Simulation summary

* YPdAl5 [P4/mmm, #123]: PET-OMAD-S (machine-learned potential) frequency of the lowest Γ-point optical mode (negative values denote imaginary frequencies) 127.2 1/cm
* Hf2Cu2SnSiAs2 [P-4m2, #115]: HSE06 D(E) averaged from about 0.2 eV below to about 0.2 eV above E_F 0.108 states/eV per atom